Computed values

With optB88-vdW, we obtain for monoclinic Hf3 N6 Nb1 Ti2 in C2/m, #12 a formation energy per atom of -1.9 eV atom⁻¹.
With DFT (PBE), we obtain for orthorhombic Au3 Ga3 Hf2 in Amm2, #38 (remark: doubtful: it includes the strain energy of another functional's geometry) a formation energy per atom of -0.4 eV atom⁻¹.
With DFT (PBE), we obtain for tetragonal Hf1 O8 Si1 Zr2 in I-4, #82 a formation energy per atom of -3.3 eV atom⁻¹.
Calculations on tetragonal Ge1 Hf2 O8 Ti1 in P-42m, #111 with MACE-MPA-0 (machine-learned potential) yield a formation energy per atom of -3.1 eV atom⁻¹.